Simulation summary

rev-vdW-DF2//r²SCAN+rVV10 run on (10-10) face of AlN with all outermost Al singly NH2-terminated and all outermost N singly H-terminated, reaction N-H* + N-Al(NH2)2* → (N)2Al(NH2)* + NH3 (condensation; following N-H* + AlMe3 → N-AlMe2* + CH4 and then N-AlMe2* + NH3 → N-AlMe(NH2)* + CH4 and then N-AlMe(NH2)* + NH3 → N-Al(NH2)2* + CH4; the grafted Al is bonded to one N and one NH2 of the surface), A_cell = 0.93 nm² (remark: not checked against measurements; may be largely strain) finished: reaction energy (to the separated products) = 2.47 eV, reaction energy (to the adsorbed products, before desorption) = 0.29 eV, desorption energy of the gaseous product = 2.18 eV
r²SCAN+rVV10 run on clean ZrN(100) surface, etch step ClF3(g) → Cl (on 1 Zr) + 3 F (each on 1 Zr) (ClF3 breaking its Cl-F bond), 1.36 nm² slab cell (remark: not checked against measurements) finished: reaction energy (from the separated reactants to the product) = -16.43 eV
ωB97M-V//r²SCAN+rVV10 run on bare monoclinic ZrO2(001), etch step SF4(g) → 2 F (each on 2 Zr) + SF2 (on 1 O), with the surface's Zr-O parted (SF4 breaking its S-F bond), 1.07 nm² cell (remark: not checked against measurements; the surface is metastable, as it has a lower form) finished: reaction energy (from the separated reactants to the product) = -5.33 eV
RPBE//rev-vdW-DF2 run on reaction Ti(NH3)CpCl* → TiCpCl* + NH3* on N/Ti-terminated TiN(100) (remark: this method puts whole depositions too far uphill) finished: reaction energy (each species adsorbed separately) = -0.32 eV
r²SCAN+rVV10//rev-vdW-DF2 run on BHF* → BH* + F* on Ir(100) (remark: not checked against measurements) finished: reaction energy (each species adsorbed separately) = -0.24 eV
optB88-vdW//rev-vdW-DF2 run on the reaction CH3CHCHC(CH3)O* → CH3CCHC(CH3)O* + H* on Al/Ru-terminated RuAl(110) (remark: not checked against measurements) finished: reaction energy (each species adsorbed separately) = 0.09 eV
r²SCAN+rVV10//rev-vdW-DF2 run on decomposition step of surface-bound cyclic CH2CH2CH2CH2CH to cyclic CH2CH2CH2CHCH plus adsorbed H on Rh(100) (remark: not checked against measurements) finished: reaction energy (each species adsorbed separately) = -0.67 eV
rev-vdW-DF2 on r²SCAN+rVV10 geometries run on amorphous SiO2 of low density, reaction Si-O + H2 → Si-H + H-O of one molecule with one Si-O bond, at one 1.62 Å bond picked as typical, with the attacked Si bonded to 4 O, and the leaving O to 2 Si at an angle of 129° to the bond (remark: the same calculation in r2SCAN+rVV10 missed its lab check on reaction energies; the glass is a bond-switching model) finished: reaction energy (from the free gas and the empty glass, negative if favourable) = 1.55 eV
ωB97M-V//r²SCAN+rVV10 run on otherwise bare GaAs(110), reaction CH3* + H* → CH4(g) (recombinative desorption) at two bonded surface atoms (Ga-CH3 and N-H), in-plane supercell area 1.35 nm² (remark: not checked against measurements) finished: reaction energy (to the separated products) = 1.01 eV, reaction energy (to the adsorbed products, before desorption) = 0.78 eV, desorption energy of the gaseous product = 0.23 eV
RPBE//rev-vdW-DF2 run on reaction Zn(Me-amd)(C2H5)* → Zn(C2H5)* + Me-amd* on Ni(111), Me-amd: N,N'-dimethylacetamidinate (remark: this method puts whole depositions too far uphill) finished: reaction energy (each species adsorbed separately) = -0.87 eV
PBE0-D3(BJ) on r²SCAN+rVV10 geometries run on La2Si2O7 glass, reaction La-O + NH3 → La-NH2 + H-O of one molecule with one La-O bond, at one 2.16 Å bond selected for low transition-state and product energies, attacked La coordinated by 6 O, leaving O by 3 La, La–O–La angles of 127° and 138° to the breaking bond (remark: the same calculation in r2SCAN+rVV10 missed its lab check on reaction energies; a learned potential made the glass; other bonds change too; the search is unsure in glasses with a metal; the attacked bond doesn't fully break) finished: reaction energy (from the free gas and the empty glass, negative if favourable) = -0.36 eV
rev-vdW-DF2//r²SCAN+rVV10 run on otherwise bare GaSb(110), reaction Cl* + H* → HCl(g) (recombinative desorption) at two top atoms that face each other across a trough (Ga-Cl and Sb-H), in-plane supercell area 1.58 nm² (remark: not checked against measurements) finished: reaction energy (to the separated products) = 0.78 eV, reaction energy (to the adsorbed products, before desorption) = 0.38 eV, desorption energy of the gaseous product = 0.40 eV